DFT results

Crystal & Space group & System & Functional & Energy relative to the P-3m1 order with 20% unlike pairs [meV/atom] \\
\hline
ordered WS$_{1.5}$Se$_{0.5}$ & #187 & P-6m2 order with 20% unlike pairs & PBE+D3(BJ) & -0.003 \\